DFT results

| Crystal | Case | Functional | Remark | Result |
|---|---|---|---|---|
| transfer of CH2CHCH2 from adsorbed Ni(CH2CHCH2) to the Ni/Si-terminated NiSi(111) surface, leaving Ni* | - | r²SCAN+rVV10//rev-vdW-DF2 | the same calculation in rev-vdW-DF2 missed its lab check; the saddle has no imaginary mode on a rigid slab | forward barrier Ea,fwd, referenced to the adsorbed reactant 0.92 eV |
| gaseous MgH2 | name: magnesium dihydride | binary-encounter-Bethe (BEB) theory on Hartree-Fock orbitals with an ωB97M-V threshold | not checked against measurements | peak value of the total electron ionisation cross-section Q_ion 4.40 Å²; electron impact energy at maximum σ_ion 46 eV |
| Zr–I pair (neutral atoms, isolated) | pair energy minus the sum of the isolated-atom energies, lowest state found | scalar-relativistic ωB97M-V | not checked against measurements | potential energy of interaction with the atoms 0.35 Å apart 8305.0 eV; potential energy of interaction with the atoms 0.4 Å apart 5695.5 eV; potential energy of interaction with the atoms 0.45 Å apart 4080.8 eV; potential energy of interaction with the atoms 0.5 Å apart 3036.0 eV; potential energy of interaction with the atoms 0.6 Å apart 1758.4 eV; potential energy of interaction with the atoms 0.7 Å apart 1032.1 eV |
| gaseous Cu(dmap) | name: (1-dimethylamino-2-propoxo)copper | ωB97M-V//ωB97X-D3(BJ) | - | energy of the optimised cation relative to the vertically ionised molecule -0.30 eV; ΔE_relax (anion, neutral geometry → anion geometry) -0.22 eV |
| aqueous cleavage of the Si-Si bond of SiH3-SiH3 (a cluster model of silicon) by water (helped by ethylenediamine) | 3 extra explicit H2O, [etchant] = 1 M, associative pathway | ωB97M-V/SMD//B3LYP-D4 | this method missed its lab check | electronic energy of the entrance-channel complex relative to the separated-reactant asymptote -16.8 kJ mol⁻¹; electronic energy ΔE of transition state 1 (hydrogen transfer and Si–O bond formation) referenced to the free reactants 14.7 kJ mol⁻¹; electronic energy of the first intermediate (adduct) relative to the separated reactants 5.5 kJ mol⁻¹; relative electronic energy of TS2 (Si–Si scission, separated reactants = 0) 15.1 kJ mol⁻¹; ΔE_elec of INT2 (bond broken, new group on the center) vs. separated reactants 1.9 kJ mol⁻¹; ΔEel of the H-transfer transition state TS3 vs. separated reactants 6.6 kJ mol⁻¹ |
| dissociation of SiOClBr into SiOCl and Br in the gas phase | - | r²SCAN-D4//ωB97X-D3(BJ) | not checked against measurements | BDE at 0 K 3.56 eV |
| bare Mo(110) | reaction [C8H17S]* + MoCl5 → Cl* + [C8H17S]MoCl4* at a full inhibitor layer of 1-octanethiol (bound by OctSH → C8H17S* + ½ H2; 5.9 per nm²), 1.54 nm² cell | optB88-vdW//r²SCAN+rVV10 | not checked against measurements | reaction energy from the separated reactants to the separated products 2.02 eV |
| reaction Ru(CH3)Cp(CO)2* → RuCp(CO)2* + CH3* on Ru(0001) | - | rev-vdW-DF2 | this method missed its lab check; it probably has a faster way to split | forward barrier Ea,fwd, referenced to the adsorbed reactant 0.43 eV; transition-state energy relative to the gas-phase reactant -2.40 eV |